{"compound": "Pd7Al12", "space_group": "P3m1, #156", "method": "DFT-r2SCAN", "volume [Å^3/atom]": 16.4}